Computed values

1. hydroxyl-covered wurtzite-type ZnO(0001) bearing 5.6 bridge-bonded OH groups per square nanometer, surface O atom (bonded to H and 2 Zn; accepting an H bond from O; 0.2 Å above the adsorbate-free surface's top heavy atom) beside the adsorbed product of the step O-InEt2* + H2O → O-InEt(OH)* + C2H6 (earlier: InEt3 binds at O-H and loses Et as C2H6), adsorbed at a surface density of 0.92 × 10¹⁴ per cm²: r2SCAN on r2SCAN+rVV10 geometries (remark: the slab has an unscreened polarization field; the product may have lower forms) Bader charge on O in the ground state -1.27 e, final-state partial charge on O from Bader analysis, including the charge of the core hole -0.81 e
2. C on N's site beside a vacancy of N in free-standing monolayer h-BN: dielectric-dependent range-separated hybrid r2SCAN (remark: the conduction band edge is a weakly bound state; such values missed their lab check) charge-state transition level (+/0) under the CBM 5.93 eV, charge-state transition level (0/-) under the CBM 1.68 eV
3. A-La₂O₃, substitutional Y impurity at the La site, charge +1, spin 1/2, about C1 symmetry, nucleus: La with 7 O at 2.32 to 2.80 Å, 2.8 Å from the atom with the most spin: HSE06 (remark: the isotropic part lacks core polarization) ¹³⁹La isotropic hyperfine coupling constant -18.0 MHz, axial component T of the ¹³⁹La A-tensor (A∥ = a_iso + 2T) 0.86 MHz
4. β2 phase of the otherwise clean InAs(001)-(2×4) surface, reaction C2H5* → H* + C2H4(g) (β-hydride elimination; the group's β H atom goes to a surface As atom that is bonded to its site) at a threefold atom at the trench's edge and the dimer atom that it bears (In-C2H5 and bare As), 2.96 nm² slab cell: r2SCAN+rVV10 interatomic distance of the newly created H-As bond in the reaction product 1.51 Å
5. Hf–O bond cleavage by H₃PO₄ in the hafnium silicate cluster model Hf(OSiH₃)₂(OH)-OSiH₃ in aqueous solution, explicit solvation by 3 further H2O, 1 mol dm⁻³ etchant, mechanism in which the metal first coordinates the new ligand: r2SCAN-D4/SMD//B3LYP-D4 (remark: this method missed its lab check; the metal has fewer neighbors than in many solids, so may react far more easily than its film; the metal may hold too few waters; ωB97M-V's barriers on metals are below measured ones; forms with a further bridge, which can be much lower, were left out) effective activation Gibbs energy at 25 °C (maximum rise above the lowest preceding minimum, reactants included) 56.1 kJ/mol, log10(k_Eyring/s⁻¹) per bond at 25 °C with 1 mol/L etchant 3.0
6. reactant complex of the gas-phase abstraction Ir(EtCp)(CO)2 + H → Ir(cyclo[C(CHCH3)CHCHCHCH])(CO)2 + H2, spin doublet: ωB97M-V//ωB97X-D3(BJ) (remark: not checked against measurements) enthalpy relative to the separated reactants at 298 K -106.8 kJ/mol
7. gas-phase protolysis Ir(CH2CHCHCH2)Cp + HCOOH → Ir(CH2CHCHCH2)(HCOO) + CpH: ωB97X-D3(BJ) distance between the Ir and C atoms of the reacting bond in the first reactant 2.19 Å, Mayer bond order of the first reactant's reacting iridium–carbon bond 2.16, q(Ir) (Hirshfeld, reactant 1) 0.15 e, length of the reacting H–O bond in the second reactant 0.97 Å, second-reactant Mayer bond order for the H–O bond that undergoes reaction 0.95
8. gaseous Hf(NHtBu)(OMe)3, name: (tert-butylamido)trimethoxohafnium: G0W0@ωB97X-D3(BJ)//ωB97X-D3(BJ) (remark: not checked against measurements) EB of occupied level 13 (numbered from the HOMO, degenerate levels grouped) 15.1 eV, EB of occupied level 14 (numbered from the HOMO, degenerate levels grouped) 15.1 eV, EB of occupied level 15 (numbered from the HOMO, degenerate levels grouped) 15.4 eV, EB of occupied level 16 (numbered from the HOMO, degenerate levels grouped) 15.4 eV, EB of occupied level 17 (numbered from the HOMO, degenerate levels grouped) 15.9 eV, EB of occupied level 18 (numbered from the HOMO, degenerate levels grouped) 18.0 eV
9. Ga-on-Si substitution near the SiO₂/polar Al₀.₂₅Ga₀.₇₅N interfaces, Al₀.₂₅Ga₀.₇₅N(0001) metal face/a-SiO₂ interface 1, 6.0 Å into the SiO₂, at a site bonded to 4 O: TASK (remark: one site in one model; shallow levels aren't counted; includes a wider rearrangement of the stack) sole stable charge state within the Al₀.₂₅Ga₀.₇₅N band gap -1 e
10. a-In–Ga–Zn–O with cation ratio In:Ga:Zn = 4:1:1, O atom (of those within 4 Å) whose 1s level changes most at an O vacancy (charge 0): r2SCAN ΔSCF (remark: not checked against measurements; a learned potential made the glass; some sites may ionize in a larger cell; some sites aren't minima in HSE06; some sites include a lasting rearrangement of the glass) O 1s BE shift vs. the defect-free film's O mean (average of 25 sites) 0.09 eV, XPS binding-energy shift of O 1s from the oxygen average in the defect-free film (lowest value among 25 sites) -0.77 eV, O 1s core-level binding energy shift relative to the O average in the defect-free film (maximum over 25 sites) 1.24 eV, O 1s binding energy shift scatter (1σ, 25 sites) 0.49 eV, O 1s core-level binding energy shift relative to the O average in the defect-free film, averaged over the 4 sites bonded to 2 In and 1 Ga 0.25 eV, O 1s core-level binding energy shift relative to the O average in the defect-free film, averaged over the 3 sites bonded to 2 In and 1 Zn -0.45 eV
11. alpha-quartz SiO2 (P3221), B on Si's site next to P on Si's site, net spin 1 μB at charge +1 and 0 μB at charge 0, in a metastable form at charge 0: HISS + one-dimensional multiphonon theory with HSE06 coupling (remark: near or past the s-wave limit, so it only shows fast capture; such values missed their lab check badly, and real capture can be far faster) hole capture cross section by direct multiphonon emission at room temperature for the defect in charge state 0 4.6e-14 cm²
12. the aqueous cleavage of the Ge-Si bond of GeH(SiH3)(OH)-SiH3 (a cluster model of SiGe) by OH⁻ with N(CH3)4⁺, 3 further explicit waters, etchant at 1 mol/L, its parts already together, an alternative to the lowest path found, associative path: PBE0-D3(BJ)/SMD//B3LYP-D4 (remark: this method missed its lab check; the vibrations don't confirm a saddle; ωB97M-V's barriers for Ge and SiGe are far above those from measured etch rates) effective activation Gibbs energy at 25 °C (maximum rise above the lowest preceding minimum, reactants included) 82.9 kJ/mol
13. wurtzite GaN (P63mc), Fe on Ga's site next to interstitial Be, charge +2, spin 5/2, about Cs symmetry, nucleus: Fe with 4 N at 1.95 to 2.10 Å, part of the defect and with the most spin: PBEsol on HSE06 geometries ∫(ρ↑ − ρ↓) dV over the atom's Voronoi cell 3.834 electrons
14. a-In–Ga–Zn–O with cation ratio In:Ga:Zn = 5:1:3, O atom (of a hydroxyl; neighbours Ga at 1.91 Å (which has 5 O), Zn at 2.00 Å (4 O), Zn at 2.10 Å (5 O); H at 1.102 Å; 1.1 Å from the defect) at interstitial H (charge -1; as a hydroxyl; nearest metals Ga at 2.3 Å, Zn at 2.4 Å, In at 2.7 Å, Zn at 2.8 Å and In at 2.9 Å): HSE06 ΔSCF on r2SCAN geometries (remark: a learned potential made the glass; it may ionize in a larger cell; metals trap two of the electrons, and in HSE06 such forms are almost never as stable as charge +1; includes a lasting rearrangement of the glass; without the cell's charged background, about 0.2 eV higher per unit of positive charge) O 1s BE shift vs. mean O BE of the defect-free film 0.69 eV
15. tetragonal rutile O₂Sn, substitutional Co impurity at the Sn site, charge +1, spin 1, about C2v symmetry, nucleus: Sn with 6 O at 2.05 to 2.11 Å, 3.7 Å from the atom with the most spin, mean of 4 alike: DD-PBE0 on HSE06 geometries (remark: the ground state is unsure; the isotropic part lacks core polarization) isotropic ¹¹⁹Sn hyperfine coupling constant A_iso -9.73 MHz, anisotropic ¹¹⁹Sn hyperfine coupling constant b (A∥ = a + 2b) -0.23 MHz
16. 4H-SiC (P63mc), Si on C's site next to Ti on Si's site, 4H polytype, charge +3, Cs symmetry: HSE06 at r2SCAN's lattice (remark: the ground state's spin is unsure) average Si–C bond length over 3 bonds to the defect Si 1.853 Å
17. NiSi₂ (Fm3̄m, #225), fluorite lattice, pulled along [100], free to deform laterally and in shear: r2SCAN interatomic distance for the most elongated Si–Si neighbor pair under 27.5% tensile strain 3.432 Å, interatomic distance for the most elongated Si–Si neighbor pair under 30% tensile strain 3.499 Å, interatomic distance for the most elongated Si–Si neighbor pair under 32.5% tensile strain 3.567 Å, interatomic distance for the most elongated Si–Si neighbor pair under 35% tensile strain 3.634 Å, interatomic distance for the most elongated Si–Si neighbor pair under 37.5% tensile strain 3.701 Å
18. an As vacancy with added 2 H near the interface of Al2O3 on Ga-terminated GaAs(001), 1.7 Å into the GaAs from interface 1, the upper cation-terminated (001) face of GaAs against Al2O3: HSE06 (remark: one site in one model) net spin moment, q = +1 0.00 μB
19. amorphous In-Ga-O with In:Ga = 1:2, O atom (bonded to 1 In and 2 Ga; 3.17 Å from the defect) at an O vacancy (charge 0; the missing O was bonded to 3 Ga; nearest metals Ga at 1.5 Å, In at 2.2 Å, Ga at 2.8 Å, Ga at 2.9 Å and Ga at 3.4 Å): r2SCAN (remark: such values missed their lab check; a learned potential made the glass) ¹⁷O QCC (C_Q) 4.35 MHz, EFG asymmetry parameter η 0.00
20. a-In–Ga–Zn–O with cation ratio In:Ga:Zn = 1:1:2, O atom (bonded to 1 In, 1 Ga and 2 Zn; to 1 In, 1 Ga and 1 Zn without the defect; 2.58 Å from the defect) at an O vacancy holding one H (charge -1; as H on metal; the missing O was bonded to 1 Ga and 2 Zn; nearest metals Zn at 1.6 Å, Ga at 1.7 Å, Zn at 2.1 Å, Zn at 3.2 Å and Ga at 3.3 Å): r2SCAN (remark: such values missed their lab check; a learned potential made the glass; it may ionize in a larger cell; metals trap two of the electrons, and in HSE06 such forms are almost never as stable as charge +1; the sign means little, as η is near 1) ¹⁷O QCC (C_Q) -3.15 MHz, EFG asymmetry parameter η 0.94
21. bare (111)-oriented nickel surface, ordered monolayer of the carboxylic acid C7HF5O2 (R-COOH → RCOO* + ½ H2, R = pentafluorophenyl), grafting density 3.21 molecules/nm², 2 per simulation cell: rev-vdW-DF2 (remark: this kind of calculation missed its lab check) d_SAM (top uncoated-surface atom to top adsorbate atom, excl. H) 8.2 Å
22. Pca2_1 HfO₂(001) ferroelectric capacitor with IrAl(110) top and bottom electrodes in short circuit, 8 cation planes thick, CsCl-type IrAl strained to fit the film, abrupt single-domain model, polarization counted from cubic fluorite, polarized from bottom to top, with one O moved from the film's outermost layer into the electrode at the bottom interface, one per 79 Å², neutral cell: LDA on r2SCAN+rVV10 geometries (remark: the same calculation in r2SCAN+rVV10 missed its lab check) ΔE for O transfer (film → electrode) 3.02 eV
23. amorphous In-Ga-Zn oxide (In:Ga:Zn = 3:2:1), O atom (bonded to 3 In, 1 Ga and 1 Zn at 2.07 to 2.43 Å), defect-free, quenched sample 5: r2SCAN (remark: such values missed their lab check; a learned potential made the glass) ¹⁷O QCC (C_Q) 1.42 MHz, EFG asymmetry parameter η 0.73
24. wurtzite BeO (P6₃mc, #186), O vacancy, overall spin moment 0 μB when the defect charge is 0, 1 μB when it is -1: HSE06 (remark: one charge is never the lowest (negative U)) charge-state transition level (0/-) referenced to the VBM 8.55 eV, charge-state transition level (0/-) under the CBM 1.01 eV